DFT results

hybrid DFT (HSE06) predicts that H-decorated O vacancy near the interface of amorphous HfO₂ on amorphous InGaZn₄O₇ (0.9 angstroms inside the InGaZn₄O₇ (amorphous) from interface 2) (remark: one site in one model; the passivant doesn't stay bonded at the defect; its depth differs with its charge) has a net spin moment (charge state +3) of 0.00 μB, a length of the H atom's shortest bond, to O (charge state +3) of 0.962 Å and an intrinsic atomic orbital (IAO) charge of the H atom (charge state +3) of 0.34 e.
hybrid DFT (HSE06) gives a vacant Ge site near the interface between a SiO₂ layer and the underlying Si₀.₇₅Ge₀.₂₅(001) held at the in-plane lattice constant of Si (at a depth of 0.5 Å in the Si₀.₇₅Ge₀.₂₅ from interface 1, with 1 Ge + 3 Si as nearest neighbors) (remark: one site in one model) a net spin moment (charge state -2) of 0.00 μB and a shortest distance across the vacancy, Si-Ge (charge state -2) of 2.34 Å.